First-principles data

HSE06 run on bixbyite indium(III) oxide (space group Ia3̄), substitutional manganese impurity at the indium site, charge +1, spin 3/2, on the In site with 6 O at a mean 2.18 Å, about S6 symmetry, nucleus: O with 1 Mn at 1.96 Å and 3 In at 2.21 to 2.28 Å, 1.96 Å from the atom with the most spin, mean of 6 alike finished: net p-electron spin within the atom's projector augmented-wave sphere = -0.040 electrons
HSE06 run on corundum (aluminum oxide), substitutional antimony impurity at the aluminum site, charge -3, spin 1/2, about C1 symmetry, nucleus: O with 4 Al at 1.86 to 2.06 Å, 2.92 Å from the atom with the most spin (remark: this charge is never the stable one) finished: net p-electron spin within the atom's projector augmented-wave sphere = 0.024 electrons
HSE06 run on low quartz (silicon dioxide), complex formed by a substitutional carbon impurity at the oxygen site and a substitutional carbon impurity at the oxygen site, charge +1, spin 1/2, about C1 symmetry, nucleus: O with 2 Si at 1.57 to 1.64 Å, 2.98 Å from the atom with the most spin (remark: this charge is never the stable one) finished: net p-electron spin within the atom's projector augmented-wave sphere = 0.026 electrons
HSE06 run on 4H-silicon carbide, complex formed by a substitutional phosphorus impurity at the silicon site and an oxygen interstitial, 4H polytype, charge 0, spin 1/2, on the hexagonal site of Si, about Cs symmetry, nucleus: O with 1 C at 1.41 Å and 1 P at 1.59 Å, part of the defect, 1.59 Å from the atom with the most spin (remark: this charge is never the stable one) finished: net p-electron spin within the atom's projector augmented-wave sphere = 0.005 electrons
HSE06 run on magnesia, substitutional carbon impurity at the oxygen site, charge -1, spin 1/2, about D3d symmetry, nucleus: O with 6 Mg at 2.07 to 2.17 Å, 3.02 Å from the atom with the most spin, mean of 6 alike finished: net p-electron spin within the atom's projector augmented-wave sphere = 0.017 electrons
HSE06 run on gallium(III) nitride, native gallium interstitial, charge +2, spin 1/2, about C3v symmetry, nucleus: N with 4 Ga at 1.95 to 1.97 Å, 2.73 Å from the atom with the most spin, mean of 3 alike finished: net p-electron spin within the atom's projector augmented-wave sphere = 0.050 electrons
HSE06 run on tetragonal STO (space group I4/mcm), substitutional magnesium impurity at the titanium site, charge -1, spin 1/2, about C1 symmetry, nucleus: O with 2 Ti at 1.98 to 2.11 Å and 3 Sr at 2.68 to 2.79 Å, 2.38 Å from the atom with the most spin (remark: this charge is never the stable one; some of the distortion may be the host's own) finished: net p-electron spin within the atom's projector augmented-wave sphere = 0.368 electrons
HSE06 run on m-hafnia, substitutional ruthenium impurity at the hafnium site, charge +2, spin 1, about C1 symmetry, nucleus: O with 1 Ru at 2.11 Å, 3 Hf at 2.21 to 2.29 Å and 2 O at 2.38 to 2.39 Å, 2.11 Å from the atom with the most spin finished: net p-electron spin within the atom's projector augmented-wave sphere = -0.045 electrons